[HSE06 on r²SCAN geometries] a-In–Ga–Zn–O with cation ratio In:Ga:Zn = 2:3:1, Zn atom (with a share of the trapped electrons; neighbours O at 1.92, 1.93 and 1.98 Å; nearest metal Ga at 2.32 Å; 4.32 Å from the defect) at interstitial H (charge -1; as a hydroxyl; nearest metals In at 2.6 Å, Ga at 2.8 Å, In at 2.9 Å, Ga at 3.0 Å and In at 3.1 Å) (remark: such values missed their lab check; a learned potential made the glass; metals trap two of the electrons, and in HSE06 such forms are almost never as stable as charge +1; includes a lasting rearrangement of the glass; the sign means little, as η is near 1): ⁶⁷Zn C_Q = -9.8 MHz, quadrupolar asymmetry = 0.96
[RPBE] single tantalum adatom on a bare ZrN(100) surface (remark: the same calculation in r2SCAN+rVV10 missed its lab check on barriers; the program warned about an electronic state): lowest hopping diffusion barrier = 1.025 eV
[RPBE] O diffusion along the Σ5 (310)[001] symmetric tilt grain boundary in bcc W (remark: the same calculation in r2SCAN missed its lab check): relative stability of substitutional O (energy above the lowest-energy O state there) = 1.39 eV, excess energy of O on an interstitial site over the most favorable O configuration there = 0.00 eV
[r²SCAN] single O vacancy in the near-interface region of an amorphous SiO2/(-201)-oriented β-Ga2O3 structure, site 2.9 Å inside β-Ga2O3, measured from interface 1, coordinated by 4 Ga (remark: one site in one model; the same calculation in HSE06 missed its lab check): effective correlation energy U (negative for negative-U behavior), charge state 0 = 1.67 eV